Calculated properties

1. zinc-blende GaSb [F-43m]: DFT-LDA formation energy -0.1 eV/atom [experiment: formation enthalpy = -41.7 kJ/mol (ZnS type, 298 K)]
2. tetragonal K2SnBr6 [P4/mnc]: r²SCAN formation energy -1.5 eV/atom [experiment: K2SnBr6 (phase not stated): formation enthalpy = -1218 kJ/mol (298 K)]